Calculated properties

[HSE06-D3//r²SCAN+rVV10] SiMe3(NMe2) adsorbed on Si(111), with one H on each top Si atom, coverage 0.87 per nm², intact (remark: not checked against measurements): adsorption energy, negative when adsorption is favourable = -0.51 eV
[LDA] HfO2 (polar orthorhombic, Pca2_1) with Al on 6.25% of cation sites and O-site vacancies of which 1.56% of O sites are compensating and 1.56% uncompensated, fully relaxed, one Hf30Al2O62 special quasirandom structure (SQS), single-domain, x_1 along the long axis and x_3 along P, with P referenced to fluorite (remark: not checked against measurements): elastic constant C44 = 81 GPa, elastic constant C55 = 82 GPa, elastic constant C66 = 124 GPa
[CCSD(T)//ωB97X-D3(BJ)] the gas-phase dissociative electron attachment e⁻ + Co(OH)2 → Co(OH)⁻ + OH (remark: not checked against measurements): 0 K thermochemical limit for the reaction = 3.24 eV
[PBEsol on HSE06 geometries] monoclinic Ga2O3, interstitial O, charge -1, spin 1/2, about Ci symmetry, nucleus: Ga with 5 O at 1.86 to 2.00 Å, 2.0 Å from the atom with the most spin, mean of 2 alike (remark: this charge is never the stable one): e²qQ/h for ⁶⁹Ga = -17.3 MHz, net spin within the atom's Voronoi cell = -0.007 electrons
[rev-vdW-DF2//r²SCAN+rVV10] SiO2(101) surface (α-cristobalite) bearing 4.9 OH/nm² as single silanols, reaction O-AlEt2* + NH3 → O-AlEt(NH2)* + C2H6 (co-reactant's ligand exchange; following O-H* + AlEt3 → O-AlEt2* + C2H6; the grafted Al is bonded to one O and one OH of the surface), 1.63 nm² supercell (remark: r2SCAN+rVV10 missed its lab check on barriers): E_a (relative to the adsorbed state) = 0.76 eV, relative energy of the transition state (zero = separated reactants) = -0.23 eV, backward barrier from the adsorbed products = 0.60 eV
[r²SCAN-D4//ωB97X-D3(BJ)] gas-phase bond fission of HCOCl yielding HCO + Cl (remark: not checked against measurements): bond dissociation energy D_0 = 3.58 eV
[rev-vdW-DF2] HCOOH* → CHOH* + O* on Mo(110) precovered with 5.3 Br/nm², supercell area of 1.12 nm² (remark: this method missed its lab check on clean surfaces' barriers; the barrier may be too high, as the path starts above the reactants' lowest state): E_TS(covered) − E_TS(clean), both relative to the gas phase = 0.64 eV
[r²SCAN] wurtzite AlN (#186), Mg substitutional on Al neighboring a missing N atom, lowest-energy configuration for each charge state (remark: not checked against measurements): lowest of the three principal elastic dipole components, charge +1, Fermi level pinned to the VBM (positive = lattice dilation) = 6.0 eV, intermediate principal double-force moment of the defect (elastic dipole, positive = expansive), charge +1, Fermi level at the top of the valence band = 7.0 eV, largest elastic dipole eigenvalue at charge +1, Fermi energy at the valence-band maximum (positive if the lattice expands) = 12.8 eV
[r²SCAN+rVV10//rev-vdW-DF2] the reaction Ir(cyclo[CH2CH2CHCHCH2CHCHCH])(EtCp)* → Ir(EtCp)* + cyclo[CH2CH2CHCHCH2CHCHCH]* on Al/Ir-terminated IrAl(110) (remark: the same calculation in rev-vdW-DF2 missed its lab check): barrier height from the adsorbed reactant to the transition state = 0.85 eV
[r²SCAN-D4//ωB97X-D3(BJ)] gas-phase dissociative ionization e⁻ + n-C6H14 → CH3CH2CHCH2CH2CH3 + H⁺ + 2 e⁻, parent molecule: hexane: 0 K thermochemical limit for the reaction = 17.53 eV
[GGA-PBEsol] Ta (Im-3m), W on Ta's site at the 1/2⟨111⟩ edge dislocation, Burgers vector 1/2⟨111⟩, line along ⟨112⟩, glide plane (110), one defect per 8.0 Å of line: d_NN(W) in the bulk = 2.8 angstrom, Löwdin partial charge of W in bulk material = 0.12 e
[optB88-vdW//rev-vdW-DF2] reaction Cu(CH3)* → Cu* + CH3* on Al-terminated θ-CuAl2(001) (remark: this method puts whole depositions too far uphill; the surface itself rearranges): energy of reaction with all species adsorbed separately = -0.22 eV